Q: What does HSE06 give for the (Fe<sub>Ga</sub>–Zn<sub>Ga</sub>) defect complex in beta-Ga<sub>2</sub>O<sub>3</sub> in C2/m, monoclinic (charge -1, spin 5/2, on the Ga site with 4 O at a mean 1.84 Å and the Ga site with 6 O at a mean 2.00 Å, about C1 symmetry, nucleus: Fe with 6 O at 1.88 to 2.17 Å, part of the defect and with the most spin) (remark: transition-metal guests' couplings missed their lab check; the orbital term is left out, and may be large)?
A: The isotropic component of the ⁵⁷Fe A tensor is -20.1 MHz and the ⁵⁷Fe dipolar hyperfine parameter A<sub>dip</sub> (A∥ = A<sub>iso</sub> + 2A_dip) is 0.08 MHz.

Task: estimate the PBEsol on HSE06 geometries result for Fe on Ga's site next to Li on Ga's site in wurtzite GaN in P63mc (charge -1, spin 3, about Cs symmetry, nucleus: Fe with 4 N at 1.88 to 2.00 Å, part of the defect and with the most spin) (remark: transition-metal guests' couplings missed their lab check; a state with opposed spins is lower; not HSE06's ground state; not a gapped ground state in this method; the orbital term is left out, and may be large).
Answer: isotropic component of the ⁵⁷Fe A tensor -8.73 MHz and ⁵⁷Fe dipolar hyperfine parameter A<sub>dip</sub> (A∥ = A<sub>iso</sub> + 2A_dip) -0.21 MHz